{"formula": "non-crystalline InGaZnO₄", "case": "In atom (neighbours O at 2.11, 2.11, 2.14, 2.17 and 2.20 Å; nearest metal Ga at 3.07 Å; 4.45 Å from the defect) at an O vacancy (charge +1; the missing O was bonded to 1 In, 1 Ga and 1 Zn; nearest metals Zn at 1.9 Å, Ga at 2.0 Å, In at 2.6 Å, Ga at 2.6 Å and In at 2.9 Å)", "xc": "DFT (r2SCAN)", "remark": "not checked against measurements; a learned potential made the glass; it may ionize in a larger cell; this method's Ga and In couplings were 30 to 70% too small in two measured radicals; the isotropic part lacks core polarization; this form is never the stable one in HSE06", "isotropic ¹¹⁵In hyperfine coupling [MHz]": 117, "principal ¹¹⁵In hyperfine value (smallest in size) [MHz]": 115, "principal ¹¹⁵In hyperfine value (middle in size) [MHz]": 115, "principal ¹¹⁵In hyperfine value (largest in size) [MHz]": 122}